Computed values

HSE06+D3 run on C12H12S4 in C2/m, at p = 4.5 GPa finished: calculated bandgap energy = 2.70 eV